DFT results

At the r2SCAN meta-GGA level, triclinic Li2Mo3S4 (#1) shows a formation energy of -1.08 eV/atom.
At the r2SCAN meta-GGA level, ScPd7Si2 (I4/mmm) shows a formation energy of -0.77 eV/atom.